Computed values

DFT (r2SCAN) run on amorphous InGaZnO4 of low density (4.75 g/cm³), O atom (bonded to 2 Ga and 1 Zn at 1.85 to 2.00 Å), defect-free, quenched sample 6 (remark: such values missed their lab check; a learned potential made the glass) finished: oxygen-17 quadrupolar coupling C_Q = 4.80 MHz, quadrupolar asymmetry parameter ηQ = 0.66